Pd4Ag in R-3m, neutral Pd vacancy (next to 12 Pd), 35-atom cell
functional: MS0
density of electronic states g(E) within roughly 0.4 eV on either side of the Fermi level: 1.247 states/eV per atom

IrSn in P-3m1, No. 164, zinc-for-tin substitution, sublattice concentration 1/18
functional: DFT-LDA
remark: doubtful: it includes the strain energy of another functional's geometry
energy of substitution: 1.41 eV

Sr2IrAuIn4 (010) surface in Amm2, No. 38, 4.5 Å slab
functional: DFT-LDA
remark: doubtful
density of electronic states g(E) within roughly 0.2 eV on either side of the Fermi level: 0.566 states/eV per atom

Ca3MgAg2Tl6Al3 in F222, No. 22
functional: r²SCAN
mass density: 7.385 g cm⁻³
average nearest-neighbor distance: 2.931 angstrom
unit-cell parameter a: 6.289 angstrom
unit-cell edge length b: 12.68 angstrom
c: 18.80 angstrom
average distance from Mg to its 8 nearest neighbors: 2.985 angstrom

TaNb5Ru6 (010) surface in Immm, No. 71, 10.3 Å slab
functional: HSE
density of electronic states g(E) within roughly 0.2 eV on either side of the Fermi level: 0.430 states/eV per atom

GeCu2O4 in Fddd, No. 70, palladium-for-copper substitution, sublattice concentration 1/8
functional: HISS
calculated largest Eg near the Fermi energy: 4.016 eV
calculated occupied-unoccupied gap: 4.016 eV
net spin magnetic moment per cell: 1 μB
maximum atom-resolved spin moment: 0.791 μB

PtAu3 (11-20) surface in R-3m, No. 166, 8.5 Å slab
functional: GGA-PBEsol
γ_surf: 1.50 J m⁻²

BiSbSeTe2, atomically thin sheet
functional: r²SCAN-L
remark: doubtful
ionisation energy: 5.27 eV

Ca5GaGe2 in I4/mcm, No. 140, neutral germanium-on-gallium antisite defect, 32-atom supercell
functional: rVV10
remark: doubtful: the average over energy may be far from the value at the Fermi level itself, and can even change the other way
density of electronic states g(E) within roughly 0.4 eV on either side of the Fermi level: 0.619 states/eV per atom

Cs2Cd2SnTe4 (010) surface in C2/m, No. 12, 7.0 Å slab
functional: HSE
E_vac − E_CBM: 1.95 eV

Cd6HgSeTe6 in R3m, Sb substituting for Te (site 4 of 6), 1 in 18
functional: MS-PBEl
remark: doubtful: it includes the strain energy of another functional's geometry
energy of substitution: 1.07 eV

RbIn4 in I4/mmm, No. 139
functional: HISS
density of electronic states g(E) within roughly 0.4 eV on either side of the Fermi level: 0.286 states/eV per atom

Ca2PdAuAl2Ge2 in Pm
functional: r²SCAN
remark: doubtful
E_mix (ref. CaPdAlGe and CaAuAlGe, both R3m): -12.14 meV atom⁻¹

ZrMoN2 in Pnma, No. 62
functional: PET-MAD-S 1.6 (machine-learned potential)
heat of formation: -1.32 eV atom⁻¹

Be2Zn3Se5 in R3m, neutral Se vacancy (site 3 of 5), 40-atom cell, from the pure elements
functional: r²SCAN+D4
ΔEf: 3.85 eV

CdS in R3m, neutral Cd vacancy (site 2 of 3), 24-atom cell
functional: HSE
calculated largest Eg near the Fermi energy: 1.617 eV
calculated occupied-unoccupied gap: 0.000 eV
net spin magnetic moment per cell: 2 μB
maximum atom-resolved spin moment: 0.338 μB
experiment: undoped CdS (wurtzite, P63mc): band gap = 2.41 eV (direct)